When the terbium arsenide TbAs (I4/mmm) (on the lattice of TbP) is calculated with r²SCAN, the net spin moment is 0.0 μB/atom.